Calculations on Rb2CuVCl6 (P-3m1) with r²SCAN yield a max. atomic spin moment ms of 1.957 μ_B.
Calculations on Co₃Pt₅ (Pmm2, orthorhombic) (lattice parameters set to Co₃Ni₅ values) with PBEsol yield a density of states N(E) averaged over approximately EF ± 0.2 eV of 1.041 states/eV per atom, a spin polarization near EF of -9.10 % and a max. atomic spin moment ms of 1.615 μ_B.
Calculations on BaPdZn₃ (Pm3̄m, cubic) (2 GPa) with MACE-MPA-0 (machine-learned potential) yield a volume per atom of 24 Å3/atom.
With BEEF-vdW, we obtain for Mo₃MnGa₂C₂ (P3m1, trigonal) a density of states N(E) averaged over approximately EF ± 0.2 eV of 0.527 states/eV per atom, a spin polarization near EF of -28.53 % and a max. atomic spin moment ms of 2.158 μ_B.
Calculations on Sr2ErPt4Ga3 (P-4m2) with PBEsol yield a cell length a of 4.291 Å, a length of lattice vector c of 11.18 Å, a density of 10.75 g/cm3 and a nearest-neighbor distance averaged over all atoms of 2.722 Å.
Calculations on Ni₅Au₂Sb (I4/mmm, tetragonal) (lattice parameters set to Ni₅Mn₂Sb values) with PBEsol yield a single-crystal elastic constant C33 of 378.8 GPa, a single-crystal elastic constant C44 of 113.6 GPa, a Poisson's ratio from the Hill-averaged bulk and shear moduli of 0.368, a polycrystalline longitudinal elastic wave velocity vl of 5.627 km/s, a polycrystalline transverse sound velocity of 2.572 km/s and an elastic-constant Debye temperature TD of 379.4 K.
With HSE06, we obtain for MnZnF₄ (C2/c, monoclinic) a max. atomic spin moment ms of 4.436 μ_B and an E − E(P1̄) of 53.22 meV/atom.
Calculations on Bi₂Si₂O₇ (Fd3̄m, cubic) with HSE06 yield a theoretical Eg^dir of 4.606 eV.
With PET-MAD-S 1.6 (machine-learned potential), we obtain for B₃Al₅As₃Bi₅ (R3m, rhombohedral) a volume per atom of 24 Å3/atom.
With evGW0@r2SCAN, we obtain for Cs2AgInCl6 double perovskite (Fm-3m) a theoretical band gap of 3.0 eV.
Calculations on Cu₆In₂BiSb (P6̄m2, hexagonal) with BLYP (remark: doubtful: it includes the strain energy of another functional's geometry) yield a formation energy from the elements of 0.3 eV/atom.
With BLYP, we obtain for CaRhCoP₂ (I4̄m2, tetragonal) ((100)-plane biaxial strain: +1.5%, cell clamped out of plane) a net magnetization of 0.1 μ_B/atom.